At the PET-OMAD-S (machine-learned potential) level, a neutral mercury-on-sulfur antisite in Hg4SSeTe2 in I-42m (32-atom cell, from the pure elements) shows a defect formation energy of 1.2 eV.
At the PBEsol+DMFT level, Ru3CoRh2Al6 in Cmmm shows a largest lasting moment of a d shell in the paramagnet of 0.177 μB and a largest instantaneous moment of a d shell of 1.382 μB.
At the r²SCAN+SOC level, tantalum substituting for titanium in TiPtNiZn intermetallic in I-4m2 (1 in 8) shows a density of states within about 0.4 eV of the Fermi level of 0.666 states/eV per atom.
According to rMS-RPBEl, a neutral titanium-on-aluminum antisite in titanium aluminum nitride TiAlN2 in I-42d (32-atom cell) has a density of states within about 0.4 eV of the Fermi level of 0.399 states/eV per atom.
According to WC, tantalum substituting for molybdenum (site 1 of 2) in α-nickel molybdate (1 in 4) (remark: doubtful: it includes the strain energy of another functional's geometry) has a substitution energy of -1.4 eV.
According to r²SCAN+rVV10, a neutral S vacancy (site 5 of 5) in Mo3ReS5Se3 in Cm (24-atom cell) has a density of states within about 0.4 eV of the Fermi level of 0.358 states/eV per atom.
At the r²SCAN+D3(BJ) level, P substituting for S (site 1 of 2) in TaS2H in R3m (1 in 14) shows a net spin moment of the cell of 1 μB and a largest spin moment on one atom of 0.250 μB.
At the SevenNet-l3i5 (machine-learned potential) level, a (110)-oriented surface of Sc4Rh3Cu intermetallic in P4/mmm (11.2 Å film) shows a surface energy of 1.1 J/m².
At the SevenNet-l3i5 (machine-learned potential) level, copper substituting for silver in silver manganese titanium sulfide AgMnTiS4 in Imma (1 in 4) shows a substitution energy of -0.4 eV.
According to r2SCAN, Ga3Al2N2SbP2 in Cm has a density of states within about 0.4 eV of the Fermi level of 0.094 states/eV per atom and an energy of mixing from Ga3Al2N2P3 and Ga3Al2N2Sb3 in the Cm structure of 27.31 meV/atom.
According to PBEsol, ruthenium substituting for zinc in LiNbO3-type zinc metatitanate in R3c (1 in 8) has a substitution energy of 2.0 eV.
According to N12, manganese substituting for aluminum in Ti2AlC MAX phase (12.5% Mn) has a density of states within about 0.4 eV of the Fermi level of 0.530 states/eV per atom, a spin polarisation near the Fermi level of -2.09 %, a net spin moment of the cell of 3.308 μB and a largest spin moment on one atom of 3.270 μB.
At the r2SCAN level, Cd4Sn4SeS5Te2 in I4mm (remark: doubtful: the cell and its end members may not have kept one structure) shows an energy of mixing from Cd2Sn2Se3Te and Cd2Sn2S3Te in the P4mm structure of 4.908 meV/atom.
At the r2SCAN level, HfSn2SiO8 in Immm shows an energy of formation of -2.5 eV per atom.
At the WC level, the neutral copper interstitial in barium indium vanadium fluoride BaInVF6 in P3m1 (27-atom cell, from the pure elements) (remark: doubtful: it includes the strain energy of another functional's geometry) shows a defect formation energy of 2.6 eV.
At the r2SCAN level, a (100)-oriented surface of ordered Sb2Se0.5Te2.5 in Imm2 (4.3 Å film) shows a surface energy of 0.1 J/m².